Calculated properties

Calculations on Ga2SiTe (P3m1) (+2% biaxial strain in the (0001) plane) with PBE+D3(BJ) yield a cell volume per atom of 26.7 Å³ per atom. Calculations on MgVPI (P4/mmm) with PBE yield a heat of formation of -0.07 eV per atom. Calculations on Li4SrSe2I2 (P4/mmm) (+2% uniaxial strain along [110], other dimensions held) with PBEsol yield a nearest-neighbor distance averaged over all atoms of 2.692 Å, a shortest Se–X distance (X in the first shell) of 2.488 Å and a longest Se–neighbour distance in the first coordination sphere of 2.488 Å. Calculations on Ga2PSb (R3m) with r²SCAN+D3(BJ) yield an electronic DOS in a window of about ±0.2 eV centered on the Fermi energy of 0.018 states/eV per atom.